Calculated properties

Formula  System  Method  Remark  Bond dissociation energy at 0 K [eV]
the gas-phase dissociation Pt(OH)(dmap) → Pt(dmap) + OH  dmap: 1-dimethylamino-2-propoxo  PBE0-D3(BJ)//ωB97X-D3(BJ)  not checked against measurements  3.97
gas-phase dissociation SbMe2(OiPr) → SbMe(OiPr) + CH3  -  B2GP-PLYP-D3(BJ)//ωB97X-D3(BJ)  not checked against measurements  2.44
gas-phase dissociation SbH2(OSiMe3) → SbH2 + OSiMe3  -  B2GP-PLYP-D3(BJ)//ωB97X-D3(BJ)  not checked against measurements  3.50
gas-phase dissociation Sc(NH2)(NEtMe)2 → Sc(NEtMe)2 + NH2  -  r2SCAN-D4//ωB97X-D3(BJ)  not checked against measurements  4.13
gas-phase dissociation SeMe(OSiMe3) → SeMe + OSiMe3  -  r2SCAN-D4//ωB97X-D3(BJ)  not checked against measurements  2.62
the gas-phase dissociation CoCp(CO)(CNMe) → CoCp(CNMe) + CO  CNMe: methyl isocyanide  r2SCAN-D4//ωB97X-D3(BJ)  not checked against measurements  1.95
gas-phase dissociation CrCp(CO)(NO) → Cr(CO)(NO) + Cp  -  B2GP-PLYP-D3(BJ)//ωB97X-D3(BJ)  not checked against measurements  3.50
gas-phase dissociation Mo(CO)(PMe3) → Mo(CO) + PMe3  -  CCSD(T)//ωB97X-D3(BJ)  not checked against measurements; some of this molecule's thresholds have a large triples correction  1.74
the gas-phase dissociation Co(CO)(NO)(thf) → Co(NO)(thf) + CO  thf: tetrahydrofuran  B2GP-PLYP-D3(BJ)//ωB97X-D3(BJ)  not checked against measurements  1.09
gas-phase dissociation AlMe2(hmds) → AlMe2 + hmds  hmds: bis(trimethylsilyl)amido  B2GP-PLYP-D3(BJ)//ωB97X-D3(BJ)  not checked against measurements  4.95
gas-phase dissociation MgCpCl → MgCp + Cl  -  CCSD(T)//ωB97X-D3(BJ)  not checked against measurements  4.87
the gas-phase dissociation Sc(OH)(OEt)2 → Sc(OEt)2 + OH  -  ωB97M-V//ωB97X-D3(BJ)  not checked against measurements  5.40
gas-phase dissociation PhCF3 → Ph + CF3  parent molecule: trifluoromethylbenzene  CCSD(T)//ωB97X-D3(BJ)  not checked against measurements  4.76
gas-phase dissociation Al(CH2SiMe3)Cl2 → Al(CH2SiMe3)Cl + Cl  -  CCSD(T)//ωB97X-D3(BJ)  not checked against measurements  5.10
the gas-phase dissociation CrO2(OH)(OiPr) → CrO(OH)(OiPr) + O  -  ωB97M-V//ωB97X-D3(BJ)  not checked against measurements; the double hybrid and the other functionals disagree  3.94
gas-phase dissociation Pt(OH)(hfac) → Pt(OH) + hfac  hfac: hexafluoroacetylacetonato  PBE0-D3(BJ)//ωB97X-D3(BJ)  not checked against measurements  3.59